oxygen vacancy near the a-Al2O3/a-In3GaZn2O8 interface, a-In3GaZn2O8 side, 6.8 Å from interface 1, local coordination 1 Ga + 1 In + 2 Zn | DFT-HSE06 (remark: one site in one model; one charge is only metastable; the glass itself may hold the carrier; includes a wider rearrangement of the stack; not converged with the cell's size; an unsure charge correction; a lower structure may be missing; this method missed its lab check) | defect level (+2/+1) above EV of a-In3GaZn2O8 2.52 eV | thermodynamic transition level (+2/+1), energy below the conduction band minimum of amorphous In3GaZn2O8 -0.26 eV | defect level (+2/+1) above EV of a-Al2O3 2.39 eV | thermodynamic transition level (+2/+1), energy below the conduction band minimum of amorphous Al2O3 3.04 eV | defect level (+2/0) above EV of a-In3GaZn2O8 2.30 eV | thermodynamic transition level (+2/0), energy below the conduction band minimum of amorphous In3GaZn2O8 -0.04 eV
h-boron nitride in P63/mmc, Mn_B defect | DFT-HSE06 | d_min(Mn–N), q = +1 1.76 Å | displacement of Mn from the lattice site in charge state +1 0.95 Å | d_min(Mn–N), q = 0 1.80 Å | displacement of Mn from the lattice site in charge state 0 1.04 Å | d_min(Mn–N), q = -1 1.92 Å | displacement of Mn from the lattice site in charge state -1 1.15 Å
(La, Al) co-substituted perovskite SrTiO3 (1 La on Sr sites and 1 Al on Ti sites per 4 formula units), lowest-energy configuration found, (110) film under +2% biaxial strain, space group P1, pseudocubic axes with a ≤ b | PBEsol on r²SCAN+rVV10 geometries (remark: not checked against measurements; for one orientation of the dopants) | average a-axis dynamical effective charge of titanium 6.35 e | avg. Ti Born effective charge (BEC, bb component) 6.49 e | mean Born effective charge Z*cc of Ti 6.35 e | average a-axis dynamical effective charge of aluminum 3.97 e | avg. Al Born effective charge (BEC, bb component) 3.88 e | mean Born effective charge Z*cc of Al 3.99 e
a-SiCN:H (21 at.% H, Si46N32C26H28), one CH4 molecule, lowest-energy solute site in one amorphous cell, centred 2.19 Å from the nearest atom of the solute-free host, minimum solute–host separation r(H–H) = 2.01 Å | r²SCAN on r²SCAN+rVV10 geometries (remark: not checked against measurements; the glass is a bond-switching model; for the intact gas, which may also react with the glass) | E_sol (vs. free gas, < 0 if bound) -0.07 eV
tantalum disilicide (TaSi2) in P6222, Ru_Si defect, rich limits from the elemental reference phases or the onset of spontaneous vacancy formation, neglecting secondary compound phases | DFT-r2SCAN (remark: not checked against measurements) | heat of solution of bulk ruthenium at the Ta-rich limit 0.81 eV | heat of solution of bulk ruthenium at the Si-rich limit 1.50 eV
oxidation of the Si–Ge bond in the SiGe cluster model SiH2(GeH3)-GeH3 by H2O2 in aqueous solution, reactants plus 3 explicit H2O, etchant conc. 1 M, multistep oxidative route | LC-ωPBE-D3(BJ)/SMD//B3LYP-D4 (remark: this method missed its lab check; ωB97M-V's barriers for Ge and SiGe are far above those from measured etch rates) | effective activation Gibbs energy at 25 °C (maximum rise above the lowest preceding minimum, reactants included) 145.4 kJ/mol | decadic logarithm of the Eyring–Polanyi rate per bond in s⁻¹ at 25 °C with etchant at 1 mol dm⁻³ -12.7
Pt in Fm-3m, Hf on Pt's site | RPBE (remark: the same calculation in PBEsol missed its lab check) | trace of the relaxation volume tensor 3.9 Å^3 | formation energy sensitivity to equibiaxial tensile strain in the (111) plane, ∂E_form/∂ε -41 meV/% | strain derivative of the defect formation energy under uniaxial tension along [100] -9 meV/%
rhodium aluminide (RhAl) in Pm-3m, free-standing (110) nanofilm (thickness 1.89 nm), thickness of 9 atomic planes | PBEsol + non-self-consistent spin-orbit coupling on rescaled r²SCAN geometries | DOS at EF 0.281 states/(eV atom)
B-substituted Ru(0001) (one host atom replaced in the top layer) | RPBE on rescaled rev-vdW-DF2 geometries (remark: the same calculation in rev-vdW-DF2 missed its lab check on pure metals) | substitutional incorporation energy (B source: gaseous BH3 minus 3/2 H2, Ru sink: crystalline Ru) -0.19 eV | solute segregation energy (zero at the corresponding site 4.2 Å deep, negative where this site is more stable) -1.32 eV
the reaction CH3N(CH2)CH3* → CH3N(CH)CH3* + H* on Al-terminated Al3Ti(110) | harmonic transition-state theory on optB88-vdW//rev-vdW-DF2 (remark: the same calculation in rev-vdW-DF2 missed its lab check on barriers) | lg(k_fwd/s⁻¹) at 200 °C 3.8 | lg(k_fwd/s⁻¹) at 300 °C 5.4 | lg(k_fwd/s⁻¹) at 400 °C 6.6 | log10(k_rev/s⁻¹) at 300 °C, per site at unit coverages 9.6
product complex for the gas-phase ligand-exchange reaction GaF3 + AlH(CH3)2 → GaHF2 + Al(CH3)2F, spin singlet | PBE0-D3(BJ)//ωB97X-D3(BJ) (remark: not checked against measurements) | ΔH(298 K) relative to separated reactants -314.0 kJ/mol
titanium monosilicide (TiSi) in Pnma, V_Si defect | PBEsol + dilute-defect thermodynamics with r²SCAN vibrations (remark: the same calculation in r2SCAN missed its lab check on diffusion in compounds) | lg cd at thermal equilibrium, 400 °C, stoichiometric material, cd per lattice site -16.9 | base-10 logarithm of the equilibrium number of defects per lattice site at 400 °C in off-stoichiometric material with 0.2 at.% excess silicon -26.9 | base-10 logarithm of the equilibrium number of defects per lattice site at 400 °C in off-stoichiometric material with 0.2 at.% excess titanium -6.6
gas-phase reaction Al(MeCp)I2 → AlI2 + MeCp | rev-vdW-DF2//PBE0-D3(BJ) (remark: not checked against measurements) | heat of reaction, ΔH, at 298 K 282.8 kJ/mol
HfO2 on the In-terminated InAs(001) surface, In atom (bonded to 4 As at 2.64 to 2.66 Å; 6.6 Å into the InAs from the interface) in a stack | DFT-HSE06 (remark: one small model of the interface) | ground-state intrinsic atomic orbital (IAO) charge on the indium atom 0.26 e
polar orthorhombic HfO2 (space group Pca2_1) with 6.25% of the cations replaced by V and 3.12% of the anions replaced by N, zero stress, single Hf30V2O62N2 SQS cell, homogeneous polarization switching with polar and spacer layers interchanged | r²SCAN+rVV10 (remark: not checked against measurements) | ferroelectric switching barrier 64.1 meV per formula unit | energy offset of the reversed-polarization state from the starting state, without dopant migration 21.2 meV per formula unit | Psp (half the switching charge along c) 48.1 μC cm⁻²
amorphous oxide with a metal composition of In:Ga:Zn = 5:1:6, O atom (bonded to 3 In and 1 Zn at 1.98 to 2.35 Å), defect-free quenched configuration #2 | DFT-r2SCAN (remark: such values missed their lab check; a learned potential made the glass) | C_Q(¹⁷O) -3.52 MHz | quadrupolar asymmetry 0.31
gas-phase dissociation WO2(OH)(OtBu) → WO2(OtBu) + OH | B2GP-PLYP-D3(BJ)//ωB97X-D3(BJ) (remark: not checked against measurements) | energy required to break the bond at T = 0 K 5.16 eV
a-InGaZnO4 obtained at a quenching rate of 270 K ps⁻¹, In atom (bonded to 5 O; 3.96 Å from the defect) at interstitial H (charge -1; as H on metal; nearest metals In at 1.8 Å, In at 1.9 Å, In at 2.6 Å, Zn at 3.2 Å and In at 3.6 Å) | HSE06 on r²SCAN geometries (remark: such values missed their lab check, which had only other elements; a learned potential made the glass; usually not the lowest form at this charge) | C_Q(¹¹⁵In) 245 MHz
α-Al2O3 in R-3c, interstitial Cu, charge +1, no free-carrier scattering, 1e20 defects/cm³ | r²SCAN + T-matrix and Boltzmann transport (remark: this method missed its lab check on dopants that give free carriers; the defect's scattering is probably a little low; rough, as an atom is too loosely held to be harmonic) | average rate of phonon scattering by defects at 2 THz 4.7 ns⁻¹ | average rate of phonon scattering by defects at 3 THz 7.3 ns⁻¹ | average rate of phonon scattering by defects at 4 THz 78 ns⁻¹ | average rate of phonon scattering by defects at 6 THz 94 ns⁻¹ | average rate of phonon scattering by defects at 8 THz 120 ns⁻¹ | average rate of phonon scattering by defects at 12 THz 150 ns⁻¹
4H-SiC(0001) slab with every top-layer silicon atom terminated by one OH group, aniline adsorbed, 0.98 nm² slab cell, gas phase at 10 Pa | transition-state theory on optB88-vdW//r²SCAN+rVV10 (remark: not checked against measurements; on the hexagonally stacked one of this polytype's two terraces) | lg θeq for molecular adsorption at 250 °C, with no reactions considered -6.5
the gas-phase dissociative electron attachment e⁻ + GeH3Me → GeH2Me + H⁻ | ωB97M-V//ωB97X-D3(BJ) (remark: not checked against measurements) | thermochemical threshold at 0 K 2.81 eV
bond-breaking step that turns adsorbed CH2CHCCH into adsorbed CHCHCCH plus hydrogen adatom on Co/Si-terminated CoSi2(110) | harmonic transition-state theory on rev-vdW-DF2 (remark: this method missed its lab check on barriers) | lg(k_fwd/s⁻¹) at 200 °C 6.8 | lg(k_fwd/s⁻¹) at 300 °C 7.8 | lg(k_fwd/s⁻¹) at 400 °C 8.6 | log10(k_rev/s⁻¹) at 300 °C, per site at unit coverages 6.4 | log₁₀ of the surface reaction probability per collision from the gas phase at 300 °C 0.0
cadmium(II) sulfide (CdS) in P63mc, substitutional Ga solute on the Cd site at the (0001) deformation fault (I2), charge state +1 | PBEsol on r²SCAN geometries (remark: not checked against measurements) | dopant segregation energy at the site closest to the fault plane, taken from the side of the polar fault with the lower dopant energy, negative values meaning segregation is favored 0.037 eV | minimum segregation energy over sites near the planar fault, for the side of the polar fault on which the defect has the lower energy, negative if bound to the fault 0.002 eV
SiH3OC(CF3)(CHC(CF3)(O)) adsorbed on Rh(211) | RPBE//rev-vdW-DF2 (remark: the same calculation in rev-vdW-DF2 missed its lab check; some starts fell apart, so it may be short-lived) | adsorption energy (negative values indicate binding) -0.46 eV | formation energy referenced to gas-phase H2O, CH4, SiH4, HF and H2 10.86 eV